r²SCAN run on La4Pd5Cu2 [P2/m] finished: imaginary part of the dielectric constant due to interband transitions at 3 eV = 13, imaginary part of the dielectric constant due to interband transitions at 5 eV = 7.9
r²SCAN run on WMo2 [Fmmm] finished: imaginary part of the dielectric constant due to interband transitions at 3 eV = 24, imaginary part of the dielectric constant due to interband transitions at 5 eV = 26
r²SCAN run on NbRuB [Pmma] finished: imaginary part of the dielectric constant due to interband transitions at 3 eV = 26, imaginary part of the dielectric constant due to interband transitions at 5 eV = 13
r²SCAN run on Ca2ZnIn8 [P4/mmm, no. 123] finished: imaginary part of the dielectric constant due to interband transitions at 3 eV = 6.9, imaginary part of the dielectric constant due to interband transitions at 5 eV = 3.4
r²SCAN run on SrRuGa4 [Pmma, no. 51] finished: imaginary part of the dielectric constant due to interband transitions at 0.5 eV = 31, imaginary part of the dielectric constant due to interband transitions at 0.75 eV = 25, imaginary part of the dielectric constant due to interband transitions at 1 eV = 18, imaginary part of the dielectric constant due to interband transitions at 1.25 eV = 18, imaginary part of the dielectric constant due to interband transitions at 1.5 eV = 17, imaginary part of the dielectric constant due to interband transitions at 2 eV = 20
r²SCAN run on Ca3Ag2Ga4 [C2/m, no. 12] finished: imaginary part of the dielectric constant due to interband transitions at 0.5 eV = 42, imaginary part of the dielectric constant due to interband transitions at 0.75 eV = 32, imaginary part of the dielectric constant due to interband transitions at 1 eV = 20, imaginary part of the dielectric constant due to interband transitions at 1.25 eV = 19, imaginary part of the dielectric constant due to interband transitions at 1.5 eV = 34, imaginary part of the dielectric constant due to interband transitions at 2 eV = 24
r²SCAN run on Mg4Cu2Ga5 [P2/m] finished: imaginary part of the dielectric constant due to interband transitions at 3 eV = 9.5, imaginary part of the dielectric constant due to interband transitions at 5 eV = 3.1
r2SCAN+rVV10 run on Ag2SeBr5 [Cmcm] finished: imaginary part of the dielectric constant due to interband transitions at 3 eV = 9.1, imaginary part of the dielectric constant due to interband transitions at 5 eV = 2.4
r2SCAN+rVV10 run on Ba2In3Bi2 [C2/m, no. 12] finished: imaginary part of the dielectric constant due to interband transitions at 0.5 eV = 16, imaginary part of the dielectric constant due to interband transitions at 0.75 eV = 13, imaginary part of the dielectric constant due to interband transitions at 1 eV = 21, imaginary part of the dielectric constant due to interband transitions at 1.25 eV = 26, imaginary part of the dielectric constant due to interband transitions at 1.5 eV = 22, imaginary part of the dielectric constant due to interband transitions at 2 eV = 16
r²SCAN run on Nb3ZnN [Cmcm] finished: imaginary part of the dielectric constant due to interband transitions at 0.5 eV = 60, imaginary part of the dielectric constant due to interband transitions at 0.75 eV = 42, imaginary part of the dielectric constant due to interband transitions at 1 eV = 36, imaginary part of the dielectric constant due to interband transitions at 1.25 eV = 30, imaginary part of the dielectric constant due to interband transitions at 1.5 eV = 29, imaginary part of the dielectric constant due to interband transitions at 2 eV = 27
r²SCAN run on Ag5SF2 [Cm, no. 8] finished: imaginary part of the dielectric constant due to interband transitions at 3 eV = 6.8, imaginary part of the dielectric constant due to interband transitions at 5 eV = 3.8
r²SCAN run on Pd6Ag2Sn [C2/m, no. 12] finished: imaginary part of the dielectric constant due to interband transitions at 0.5 eV = 78, imaginary part of the dielectric constant due to interband transitions at 0.75 eV = 44, imaginary part of the dielectric constant due to interband transitions at 1 eV = 33, imaginary part of the dielectric constant due to interband transitions at 1.25 eV = 26, imaginary part of the dielectric constant due to interband transitions at 1.5 eV = 23, imaginary part of the dielectric constant due to interband transitions at 2 eV = 17